Computed values

CuGeO₃, Cu-site Li in a sheet, 1 in 6 | optPBE-vdW | E_vac − EF 6.73 eV
Pd4Bi3 (space group I4/mmm) | DFT-PBEsol | K0 119 GPa
rhombohedral ZnInPS (space group R3m), Zn-site Cd, 1 in 7 | MACE-MPA-0 (machine-learned potential) | ΔE_sub 0.15 eV
tetragonal zirconium nickel germanide (ZrNiGe) (space group P4/nmm) | PBEsol+DMFT | maximum dynamically screened moment of a d shell in the paramagnetic state 0.117 μ_B | maximum short-time (τ = 0) d-shell moment 1.006 μ_B
rhombohedral lanthanum iron tin oxide (La₂FeSnO₆) (space group R3̄) | r2SCAN+rVV10 (remark: not the ground state; doubtful: it includes the strain energy of another functional's geometry) | formation energy per atom -2.77 eV per atom
SnAu (space group Pm-3m), (110) surface, 9.9 Å film | MS0 (remark: doubtful: it includes the strain energy of another functional's geometry) | surface energy 0.41 J/m^2
(001)-oriented orthorhombic intermetallic YbPdZn surface (space group Pnma), 15.6 Å film | DFT (r2SCAN) (remark: doubtful: the average over energy may be far from the value at the Fermi level itself, and can even change the other way) | density of states within about 0.2 eV of the Fermi energy 2.359 states/eV per atom
monoclinic Ta₃ReS₆Se₂ (space group Cm) | MS0 | density of states within about 0.4 eV of the Fermi energy 0.340 states/eV per atom